Calculated properties

Calculations on B diffusion along the coincidence interface of Mo(110) with Si-terminated 3C-SiC(111) (matched at 6:5 surface cells, rotated by 19.5°, SiC strained by 2.3% and 0.2%) with DFT (PBEsol) (remark: the same calculation in r2SCAN missed its lab check; an idealized interface; some host atoms leave their sites in the lowest form) yield an energy barrier for interstitial boron migration parallel to [-111] of 1.10 eV and an energy barrier for interstitial boron migration parallel to [1-12] of 2.02 eV.

With HSE06 on r2SCAN geometries, we obtain for a 3C-SiC crystal (F-43m) with 3.0×10²¹ beryllium atoms per cubic centimeter incorporated on 6.25% of its silicon sites (periodic impurity array (q = 0), undoped r2SCAN latt. params., site sym. -43m, w/o SOC) (remark: not checked against measurements; another form is close in energy, and other methods may prefer it; unreliable, as the coarse k-mesh may polarize the carriers falsely; its carriers are neither clearly free nor bound) a CB edge exchange splitting (minority spin minus majority spin) of 0.015 eV.

Calculations on a C atom (in C2H6AlO; bonded to 3 H and O) of the adsorbed product of the step O-AlMe2* + H2O2 → O-AlMe(OMe)* + H2O (earlier: AlMe3 monomer binds at O-H and loses Me as CH4) on hydroxylated α-Al2O3 (0001) facet with bridge-bonded OH at a surface concentration of 15.3/nm² (adsorbed at an areal density of 0.73/nm²) with r2SCAN+rVV10 (remark: the product may have lower forms) yield a shortest C–H bond length of 1.09 Å, a longest C-H bond distance of 1.10 Å, a r(C-O) of 1.41 Å and a height relative to the topmost heavy atom of the surface before adsorption of 3.2 Å.

Calculations on Si-Ge bond breaking by OH⁻(aq) in SiGe modeled as a SiH2F-GeH3 cluster (with 3 extra explicit water molecules and 1 M etchant, via an associative route) with ωB97M-V/C-PCM//B3LYP-D4 (remark: this method missed its lab check; rough, as its top isn't a saddle; ωB97M-V's barriers for Ge and SiGe are far above those from measured etch rates) yield an activation free energy at 25 °C (largest rise from the reactants or any earlier minimum) of 38.3 kJ mol⁻¹ and a lg(k/s⁻¹) per bond from Eyring theory at 25 °C and c(etchant) = 1 mol/L of 6.1.

Calculations on a Cl atom (bonded to Ta, and to Hf of the surface) of intact adsorbed TaCl5 on amorphous HfO2 with 6.7 OH groups/nm² (adsorbed at an areal density of 0.84/nm²) with r2SCAN ΔSCF on r2SCAN+rVV10 geometries (remark: not checked against measurements; one small patch, and a learned potential made the glass; a bond of the surface opens) yield a Cl 2p3/2 chemical shift referenced to gas-phase TaCl5, mean of 5 Cl bonded to Ta of -2.65 eV, an initial-state contribution to the Cl 2p3/2 core-level shift relative to Cl bonded to Ta in gaseous TaCl5, a mean over 5 such atoms of -1.77 eV and a final-state part of the Cl 2p3/2 XPS binding-energy shift relative to Cl bonded to Ta in isolated TaCl5, mean over 5 such atoms of -0.88 eV.

With LAK on r2SCAN geometries, we obtain for an In atom (bonded to 5 O; 3.62 Å from the defect) at an O vacancy with one H 4.1 Å away (charge -1; as H on metal; the missing O was bonded to 1 In and 2 Ga; the metals nearest to the vacant site are In at 1.6 Å, In at 1.6 Å, In at 2.9 Å, In at 3.2 Å and Ga at 3.5 Å) in amorphous In-Ga oxide (In:Ga = 2:1) (remark: such values missed their lab check, which had only other elements; a learned potential made the glass; metals trap two of the electrons, and in HSE06 such forms are almost never as stable as charge +1) a quadrupole coupling constant C_Q of ¹¹⁵In of -189 MHz.

Calculations on a bilayer of GaSe-type GaInSe2 (Se-Ga-In-Se from the bottom) on SnSe2 in AbC CbbC stacking (anion positions in capital letters, lowest plane first, strained to remove the lattice mismatch) with rev-vdW-DF2 (remark: not checked against measurements) yield a change in electrostatic potential from the bottom vacuum to the top vacuum of -124.3 mV.

With rev-vdW-DF2, we obtain for the reaction Mo(cyclo[CCHCHCHCH])* → Mo* + cyclo[CCHCHCHCH]* on Mo/Si-terminated tetragonal MoSi2(110) (remark: DFT didn't follow the whole path) a breaking Mo-C bond distance at the TS of 2.91 Å, a ν_imag of the transition state (magnitude, slab frozen) of 52 1/cm, a net Bader charge on the adsorbate in the activated complex of -1.02 e and a ZPE correction to the forward barrier of -0.01 eV.